optB86b-vdW gives monoclinic MgZn3SSe2Te (Pm) a ΔHf of -0.74 eV/atom.

WC predicts that MgZnAl4O8 (F-43m) (remark: doubtful: it includes the strain energy of another functional's geometry) has a ΔHf of -2.93 eV/atom.